Simulation summary

According to r2SCAN meta-GGA, rhombohedral Zr6ON [R-3, rhombohedral] has a total magnetic moment per atom of 0.00 μB/atom. At the r2SCAN+rVV10 level, cubic TaTl3Te4 [I-43m, cubic] shows a formation energy from the elements of -0.36 eV per atom.